First-principles data

1. SnAl2HgO6 [R-3]: SCAN+rVV10 heat of formation -2.22 eV atom⁻¹
2. BaCoSi2 [Pmmn]: DFT (r2SCAN) heat of formation -0.47 eV atom⁻¹